First-principles data

Within HSE06, a defect pair of the nitrogen interstitial and silicon incorporated on the hafnium sublattice in baddeleyite-type hafnium dioxide (most stable geometry for each charge state) (remark: not checked against measurements) is found to have a transition level above valence band (+1/-1) of 2.66 eV, a pressure coefficient of the transition level's height above the valence band (+1/-1) of 11 meV/GPa and a pressure coefficient of the transition level's depth below the conduction band (+1/-1) of -11 meV/GPa.